{"compound": "tetragonal V-Pt-Pd compound VPt2Pd", "space_group": "P4/mmm", "system": "neutral nitrogen in an interstitial position, 32-atom cell, μi = μi(pure element)", "method": "SevenNet-l3i5 (machine-learned potential)", "defect formation energy [eV]": 1.31}
{"compound": "trigonal CsVS2O8", "space_group": "P-3", "system": "neutral cesium self-interstitial, 36-atom cell, μi = μi(pure element)", "method": "DFT-r2SCAN", "remark": "doubtful: it includes the strain energy of another functional's geometry", "defect formation energy [eV]": -0.39}
{"compound": "Ga4Al4Se7S", "space_group": "P3m1", "system": "neutral Al vacancy (site 2 of 4), 48-atom cell, from the pure elements", "method": "r²SCAN+D3(BJ)", "defect formation energy [eV]": 2.82}
{"compound": "tetragonal Sc-Cu-Zn compound Sc5CuZn4", "space_group": "P4/mmm", "system": "neutral vacancy on the scandium sublattice (site 3 of 3), 40-atom cell, μi = μi(pure element)", "method": "DFT-PBEsol", "defect formation energy [eV]": 2.01}
{"compound": "triclinic titanium niobium tantalum carbide (TiNb4TaC6)", "space_group": "P1", "system": "neutral vacancy on the carbon sublattice (next to 5 Nb and 1 Ti), 36-atom cell, μi = μi(pure element)", "method": "DFT-PBEsol", "remark": "doubtful: it relaxed to a cell whose proportions differ from the given one's by over 8%", "defect formation energy [eV]": 0.15}
{"compound": "trigonal TaMoS3Se", "space_group": "P-3m1", "system": "neutral selenium-on-sulfur antisite defect (site 3 of 3), 36-atom cell, μi = μi(pure element)", "method": "DFT-HSE06", "remark": "doubtful: it includes the strain energy of another functional's geometry", "defect formation energy [eV]": 0.46}
{"compound": "tetragonal Zr-V-Rh compound ZrVRh6", "space_group": "P4/mmm", "system": "neutral vacancy on the zirconium sublattice, 32-atom cell, μi = μi(pure element)", "method": "DFT-HSE06", "remark": "doubtful: it includes the strain energy of another functional's geometry", "defect formation energy [eV]": 6.26}
{"compound": "orthorhombic scandium bismuth iron oxide (ScBiFe2O6)", "space_group": "Amm2", "system": "neutral scandium-on-iron antisite defect, 30-atom cell, μi = μi(pure element)", "method": "DFT-PBEsol", "remark": "not the ground state", "defect formation energy [eV]": -5.75}
{"compound": "monoclinic cesium uranium oxide (Cs2U2O7)", "space_group": "C2/m", "system": "neutral vacancy on the oxygen sublattice (3-fold site), 33-atom cell, μi = μi(pure element)", "method": "DFT-r2SCAN", "remark": "doubtful: it includes the strain energy of another functional's geometry", "defect formation energy [eV]": 5.20}
{"compound": "trigonal tantalum niobium tungsten carbide (Ta3Nb3W2C4)", "space_group": "P3m1", "system": "neutral vacancy on the tantalum sublattice (site 2 of 3), 48-atom cell, μi = μi(pure element)", "method": "DFT-r2SCAN", "defect formation energy [eV]": 4.53}
{"compound": "monoclinic Ti8C3N4", "space_group": "C2/m", "system": "neutral vacancy on the nitrogen sublattice (site 2 of 3), 30-atom cell, μi = μi(pure element)", "method": "DFT-HSE06", "remark": "doubtful: it includes the strain energy of another functional's geometry", "defect formation energy [eV]": 5.09}
{"compound": "triclinic Ga4Al2AsSb5", "space_group": "P1", "system": "neutral antimony-on-aluminum antisite defect (site 2 of 2), 36-atom cell, μi = μi(pure element)", "method": "DFT-PBEsol", "defect formation energy [eV]": 1.77}
{"compound": "BaAu2SiSe4", "space_group": "I222", "system": "neutral Si-on-Au antisite, 32-atom cell, from the pure elements", "method": "rev-vdW-DF2", "remark": "doubtful: it includes the strain energy of another functional's geometry", "defect formation energy [eV]": 1.69}
{"compound": "orthorhombic Li5NBr2", "space_group": "Immm", "system": "neutral bromine-on-nitrogen antisite defect, 40-atom cell, μi = μi(pure element)", "method": "DFT-r2SCAN", "defect formation energy [eV]": 2.37}
{"compound": "monoclinic Ge3Si8C", "space_group": "Cm", "system": "neutral vacancy on the germanium sublattice (next to 1 C), 36-atom cell, μi = μi(pure element)", "method": "TM", "remark": "doubtful: it includes the strain energy of another functional's geometry", "defect formation energy [eV]": 1.02}
{"compound": "Ir4Rh", "space_group": "R-3m", "system": "neutral Ir vacancy (next to 9 Ir and 3 Rh), 35-atom cell, Rh-rich", "method": "DFT-PBEsol", "defect formation energy [eV]": 1.95}
{"compound": "rhombohedral Ag-Al compound Ag4Al3", "space_group": "R3", "system": "neutral vacancy on the silver sublattice (site 1 of 2), 28-atom cell, Ag-rich growth conditions", "method": "DFT-HSE06", "remark": "doubtful: it includes the strain energy of another functional's geometry", "defect formation energy [eV]": 0.55}
{"compound": "tetragonal Sr-Mg-Pt-In compound SrMg2PtIn", "space_group": "I4mm", "system": "neutral magnesium-on-platinum antisite defect, 25-atom cell, μi = μi(pure element)", "method": "DFT-r2SCAN", "defect formation energy [eV]": 2.43}
{"compound": "tetragonal Fe-Co compound Fe13Co3", "space_group": "P4/mmm", "system": "neutral iron-on-cobalt antisite defect (site 3 of 3), 32-atom cell, Fe-rich growth conditions", "method": "BEEF-vdW", "remark": "doubtful: it includes the strain energy of another functional's geometry", "defect formation energy [eV]": -0.02}
{"compound": "tetragonal Mg-Hf-Pd compound MgHf3Pd4", "space_group": "P4/mmm", "system": "neutral vacancy on the palladium sublattice, 32-atom cell, μi = μi(pure element)", "method": "DFT-r2SCAN", "defect formation energy [eV]": 2.25}
{"compound": "Ge7Si", "space_group": "Pm", "system": "neutral Ge vacancy (site 12 of 14), 64-atom cell, Ge-rich", "method": "DFT (LDA)", "remark": "doubtful: it includes the strain energy of another functional's geometry", "defect formation energy [eV]": 2.05}
{"compound": "monoclinic yttrium copper selenide (YCuSe2)", "space_group": "P21/c", "system": "neutral vacancy on the copper sublattice, 32-atom cell, μi = μi(pure element)", "method": "DFT-HSE06", "remark": "doubtful: it includes the strain energy of another functional's geometry", "defect formation energy [eV]": 1.10}
{"compound": "tetragonal Rb5RhSeO2", "space_group": "P4/mmm", "system": "neutral vacancy on the rubidium sublattice (13-fold site), 36-atom cell, μi = μi(pure element)", "method": "DFT-r2SCAN", "defect formation energy [eV]": 1.87}
{"compound": "La3Sc2Ge3", "space_group": "P63/mcm", "system": "neutral Ge-on-Sc antisite, 32-atom cell, from the pure elements", "method": "rev-vdW-DF2", "remark": "doubtful: it includes the strain energy of another functional's geometry", "defect formation energy [eV]": 0.46}
{"compound": "tetragonal Ba2Fe2OS2F2", "space_group": "I4/mmm", "system": "neutral vacancy on the oxygen sublattice, 36-atom cell, μi = μi(pure element)", "method": "r²SCAN+rVV10", "remark": "doubtful: it includes the strain energy of another functional's geometry", "defect formation energy [eV]": 4.14}
{"compound": "Zr5C2N3", "space_group": "I4/mmm", "system": "neutral N vacancy (site 2 of 2), 50-atom cell, from the pure elements", "method": "DFT-r2SCAN", "remark": "doubtful", "defect formation energy [eV]": 3.53}
{"compound": "FeMn2S4", "space_group": "Cm", "system": "neutral S vacancy (site 3 of 3), 28-atom cell, from the pure elements", "method": "DFT-r2SCAN", "remark": "doubtful: it includes the strain energy of another functional's geometry", "defect formation energy [eV]": 2.58}
{"compound": "orthorhombic CuAsSe", "space_group": "Pnma", "system": "neutral vacancy on the copper sublattice, 24-atom cell, μi = μi(pure element)", "method": "DFT-r2SCAN", "defect formation energy [eV]": 0.32}
{"compound": "Zr4Mo4CN7", "space_group": "Pm", "system": "neutral Mo vacancy (site 3 of 4), 32-atom cell, from the pure elements", "method": "SevenNet-l3i5 (machine-learned potential)", "defect formation energy [eV]": 0.88}
{"compound": "trigonal TaW3S7Te", "space_group": "P3m1", "system": "neutral sulfur self-interstitial, 36-atom cell, μi = μi(pure element)", "method": "r²SCAN+D3(BJ)", "remark": "doubtful: the cells may differ in a second way, such as a distortion that only some of them made, so their differences needn't come from the stated change", "defect formation energy [eV]": -0.14}
{"compound": "TiTa3V8", "space_group": "P3m1", "system": "neutral V vacancy (site 2 of 4), 36-atom cell, from the pure elements", "method": "r²SCAN+SOC", "defect formation energy [eV]": 2.28}
{"compound": "tetragonal La-Ni-Zn compound La2Ni3Zn5", "space_group": "P-4m2", "system": "neutral vacancy on the nickel sublattice (4-fold site), 30-atom cell, μi = μi(pure element)", "method": "DFT-PBEsol", "defect formation energy [eV]": 0.99}